Formula & Case & Theory & Remark & Result \\
\hline
amorphous indium gallium zinc oxide with an atomic ratio of In:Ga:Zn = 2:1:3 & H atom (neighbours Zn at 1.74 Å (which has 4 O), In at 1.82 Å (5 O); nearest O at 2.49 and 2.52 Å) at interstitial H (charge -1; as H on metal; nearest metals Zn at 1.7 Å, In at 1.8 Å, Zn at 2.7 Å, Zn at 2.8 Å and Zn at 3.0 Å) & HSE06 on r2SCAN geometries & such values missed their lab check, which had only other elements; a learned potential made the glass; usually not the lowest form at this charge; includes a lasting rearrangement of the glass & C_Q(²H) 0.079 MHz; asymmetry parameter of the nuclear quadrupole interaction 0.02 \\
pristine Ir(111) & band of the bend of CH bonded to two C and Co (mixed with the C-C stretch of CH bonded to two C and Co; the 3rd highest in wavenumber of 6 such; 2 modes per cell) at the reacting site after the step CoCp(CO)2 → Co(C5H5)(CO)* + CO*, 1.0 nm² cell & DFT (PBEsol) & such values missed their lab check in r2SCAN+rVV10; the product may have lower forms & intensity-weighted band centre (harmonic) 1029 cm-1 \\
bilayer of PtSSe (S-Pt-Se from the bottom) on PtSe$_{2}$ in AbC BaC stacking & sites lettered from the bottom, anions in capitals, strained to a common lattice & DFT-LDA & not checked against measurements & valence band edge referenced to the upper vacuum level -4.934 eV; conduction band minimum relative to the top vacuum level -4.494 eV \\
V_O–N complex near the Al$_{2}$O$_{3}$/cation-terminated In$_{0.5}$Ga$_{0.5}$As(001) interface & 0.1 Å into the In0.5Ga0.5As from interface 1, the upper cation-terminated (001) face of In0.5Ga0.5As against Al2O3 & hybrid DFT (HSE06) & one site in one model; includes a wider rearrangement of the stack; not checked against measurements & nitrogen binding energy (positive when bound, relative to the free atom) for a charge-conserving reaction at q = +1 4.58 eV; nitrogen binding energy (positive when bound, relative to the free atom) for a charge-conserving reaction at q = 0 3.66 eV; nitrogen binding energy (positive when bound, relative to the free atom) for a charge-conserving reaction at q = -1 6.23 eV; binding energy relative to an isolated N atom (positive if bound) with the Fermi level at the valence band maximum of In$_{0.5}$Ga$_{0.5}$As 4.25 eV; N binding energy E$_{b}$ (free-atom reference, positive if bound, E$_{F}$ at In$_{0.5}$Ga$_{0.5}$As midgap) 3.99 eV; nitrogen binding energy referenced to the isolated atom in the n-type limit (Fermi energy at the CBM of In$_{0.5}$Ga$_{0.5}$As, positive if favorable) 3.92 eV \\